First-principles data

1. Cr6CoRh (P-4m2, No. 115): MACE-MPA-0 (machine-learned potential) formation energy per atom 0.07 eV atom⁻¹
2. RhCoAl (Fmmm, No. 69): r2SCAN (remark: doubtful: it includes the strain energy of another functional's geometry) formation energy per atom -0.13 eV atom⁻¹
3. Na2ZnSnSe4 (I-42m): HSE06 formation energy per atom -0.84 eV atom⁻¹
4. BaAuGa2 (Cmcm, No. 63): r2SCAN+SOC formation energy per atom -0.60 eV atom⁻¹
5. TiRu3 (Pm-3m, No. 221): PBEsol formation energy per atom -0.18 eV atom⁻¹
6. Rh3Ni4 (C2/m, No. 12): r2SCAN formation energy per atom 0.07 eV atom⁻¹
7. MgPd5Al4 (P4/mmm, No. 123): LDA (remark: doubtful: it includes the strain energy of another functional's geometry) formation energy per atom -0.88 eV atom⁻¹
8. Ti3Mo2Cu (P-3m1, No. 164): MACE-MPA-0 (machine-learned potential) formation energy per atom -0.11 eV atom⁻¹
9. Ba4Hf3O10 (I4/mmm, No. 139): PBEsol formation energy per atom -3.43 eV atom⁻¹
10. V3Se2Te4 (P3m1): SCAN (remark: doubtful: it includes the strain energy of another functional's geometry) formation energy per atom -0.48 eV atom⁻¹
11. NbMoW4CN5 (Pm): PBEsol formation energy per atom -0.51 eV atom⁻¹
12. ordered KBr0.5I0.5 (P4/mmm, No. 123): r2SCAN formation energy per atom -1.93 eV atom⁻¹
13. P2TeO8 (C2/m, No. 12): r2SCAN+D3(BJ) formation energy per atom -1.48 eV atom⁻¹
14. SOI2 (P2_1/m, No. 11): r2SCAN+D4 (remark: doubtful: it includes the strain energy of another functional's geometry) formation energy per atom -0.48 eV atom⁻¹
15. Sc2AsSb (P63/mmc): r2SCAN formation energy per atom -1.36 eV atom⁻¹
16. NaAg2AlH6 (Fm-3m, No. 225): MS-B86bl formation energy per atom 0.45 eV atom⁻¹
17. InAl4P2As3 (I-4m2): HSE06 formation energy per atom -0.59 eV atom⁻¹
18. Sr2YScAg4Zn4 (C2/m): vdW-DF3-opt1 (remark: doubtful: it includes the strain energy of another functional's geometry) formation energy per atom -0.32 eV atom⁻¹
19. ordered Ge0.5Sn0.5HfC (I-4m2, No. 119): PET-MAD-S 1.6 (machine-learned potential) (remark: doubtful: it relaxed to a cell whose proportions differ from the given one's by over 8%) formation energy per atom 0.23 eV atom⁻¹
20. Mn2Ir2Co2GaSi (P-4m2, No. 115): PBEsol formation energy per atom -0.38 eV atom⁻¹
21. Pb3Mg2Sn3S8 (Cm, No. 8): r2SCAN (remark: doubtful: it includes the strain energy of another functional's geometry) formation energy per atom -0.76 eV atom⁻¹
22. CdAl4Se7 (C2/c): SevenNet-0+D3(BJ) (machine-learned potential) formation energy per atom -0.75 eV atom⁻¹
23. MoRuCo (Amm2): PBEsol formation energy per atom 0.03 eV atom⁻¹
24. BaSr4Ca (Amm2): PBEsol formation energy per atom 0.01 eV atom⁻¹
25. Cd2Pb3SnS6 (P3m1): r2SCAN (remark: doubtful: it includes the strain energy of another functional's geometry) formation energy per atom -0.63 eV atom⁻¹
26. Rb2NbO3F (I4mm, No. 107): LAK formation energy per atom -2.90 eV atom⁻¹
27. PdTlSe (C2/m): optB86b-vdW (remark: doubtful: it includes the strain energy of another functional's geometry) formation energy per atom -0.30 eV atom⁻¹
28. MnGaO3 (P63/mmc): SCAN (remark: doubtful: it includes the strain energy of another functional's geometry) formation energy per atom -2.01 eV atom⁻¹
29. LiAlS2 (R-3m, No. 166): r2SCAN formation energy per atom -1.23 eV atom⁻¹
30. Mn2CrSe6 (C2/m, No. 12): mBEEF (remark: doubtful: it includes the strain energy of another functional's geometry) formation energy per atom -0.52 eV atom⁻¹
31. ordered Cs0.5Na2Li0.5Bi (P3m1, No. 156): MACE-MPA-0 (machine-learned potential) formation energy per atom -0.36 eV atom⁻¹
32. ZrCo2SiGe (I4mm, No. 107): LDA (remark: doubtful: it includes the strain energy of another functional's geometry) formation energy per atom -0.76 eV atom⁻¹